DFT results

gaseous Zn2(S2CNEt2)2(Et)2 in the saturated vapor over solid Zn2(S2CNEt2)2(Et)2, P21/c phase, molecular solid, 2 formula units in each primitive cell | PBE0-D4//rev-vdW-DF2 (remark: the same calculation in rev-vdW-DF2 missed its lab check on differences between like compounds; melting and decomposition are ignored; this method overstates metal-organics' vapor pressures, on average over tenfold) | mole fraction at T(P_vap = 1 Torr): 0.00076
gaseous Ga2(mmp)2Cl4 in the saturated vapor over solid Ga2(mmp)2Cl4, P21/c phase, molecular solid, 2 formula units in each primitive cell | r2SCAN+rVV10//rev-vdW-DF2 (remark: the same calculation in rev-vdW-DF2 missed its lab check on differences between like compounds; melting and decomposition are ignored) | mole fraction at T(P_vap = 1 Torr): 0.99
gaseous OsC4O4 in the saturated vapor over solid Os3(CO)12, P21/c phase, molecular solid, 4 formula units in each primitive cell | r2SCAN-D4//rev-vdW-DF2 (remark: the same calculation in rev-vdW-DF2 missed its lab check on differences between like compounds; melting and decomposition are ignored; this method overstates metal-organics' vapor pressures, on average over tenfold) | mole fraction at T(P_vap = 1 Torr): 3.8e-13
gaseous GaAsC12H28 in the saturated vapor over solid Ga2(C8H18As)2(Et)4 (C8H18As has SMILES CC(C)(C)[As-]C(C)(C)C), hypothetical P2/c molecular crystal with 2 formula units in the primitive cell, packing taken from the In analog | r2SCAN+rVV10//rev-vdW-DF2 (remark: the same calculation in rev-vdW-DF2 missed its lab check on differences between like compounds; melting and decomposition are ignored) | mole fraction at T(P_vap = 1 Torr): 0.22
gaseous Os2(C5HF6N2)2(CO)6 in the saturated vapor over solid Os2(C5HF6N2)2(CO)6 (C5HF6N2 has SMILES FC(F)(F)c1cc(C(F)(F)F)[n-]n1), molecular crystal, space group P-421m, 2 formula units per primitive cell | rev-vdW-DF2 (remark: this method missed its lab check on differences between like compounds; melting and decomposition are ignored; this method overstates metal-organics' vapor pressures, on average over tenfold; this functional's sublimation energies depend on the pseudopotentials) | mole fraction at T(P_vap = 1 Torr): 1
gaseous AlCl3 in the saturated vapor over solid AlCl3, layered, space group C2/m, Z = 2 per primitive cell | r2SCAN+rVV10//rev-vdW-DF2 (remark: the same calculation in rev-vdW-DF2 missed its lab check on differences between like compounds; melting and decomposition are ignored) | mole fraction at T(P_vap = 1 Torr): 0.00095
gaseous InC9H23N2O in the saturated vapor over solid In2(C7H17N2O)2(Me)4 (C7H17N2O has SMILES CN(C)CC([O-])CN(C)C), molecular crystal, space group P-1, 1 formula unit per primitive cell, an ordered model of a disordered crystal | PBE0-D4//rev-vdW-DF2 (remark: the same calculation in rev-vdW-DF2 missed its lab check on differences between like compounds; melting and decomposition are ignored; this method overstates metal-organics' vapor pressures, on average over tenfold; a very soft mode may overstate the entropy and pressure) | mole fraction at T(P_vap = 1 Torr): 0.00028
gaseous Ga2(C4H7O3)2(Me)4 in the saturated vapor over solid Ga2(C4H7O3)2(Me)4 (C4H7O3 has SMILES COC(=O)C(C)[O-]), P21/c phase, molecular solid, 2 formula units in each primitive cell | rev-vdW-DF2 (remark: this method missed its lab check on differences between like compounds; melting and decomposition are ignored; this method overstates metal-organics' vapor pressures, on average over tenfold; this functional's sublimation energies depend on the pseudopotentials) | mole fraction at T(P_vap = 1 Torr): 0.75
gaseous Cd2I4 in the saturated vapor over solid CdI2, layered structure, space group P-3m1, 1 formula unit per primitive cell | r2SCAN+rVV10//rev-vdW-DF2 (remark: the same calculation in rev-vdW-DF2 missed its lab check on differences between like compounds; melting and decomposition are ignored) | mole fraction at T(P_vap = 1 Torr): 0.017
gaseous WCl5 in the saturated vapor over solid W2Cl10, 1-formula-unit primitive cell of a hypothetical P-1 molecular crystal, packed as in the analogous Mo compound | PBE0-D4//rev-vdW-DF2 (remark: the same calculation in rev-vdW-DF2 missed its lab check on differences between like compounds; melting and decomposition are ignored; the crystal's vibrations may need more k-points; the crystal's electronic state is unsure) | mole fraction at T(P_vap = 1 Torr): 1
gaseous NbCl5 in the saturated vapor over solid Nb2Cl10, molecular crystal, space group C2/m, 3 formula units per primitive cell | PBE0-D4//rev-vdW-DF2 (remark: the same calculation in rev-vdW-DF2 missed its lab check on differences between like compounds; melting and decomposition are ignored) | mole fraction at T(P_vap = 1 Torr): 1
gaseous MnC5O5 in the saturated vapor over solid Mn2(CO)10, C2/c phase, molecular solid, 2 formula units in each primitive cell | PBE0-D4//rev-vdW-DF2 (remark: the same calculation in rev-vdW-DF2 missed its lab check on differences between like compounds; melting and decomposition are ignored; this method overstates metal-organics' vapor pressures, on average over tenfold) | mole fraction at T(P_vap = 1 Torr): 2.5e-07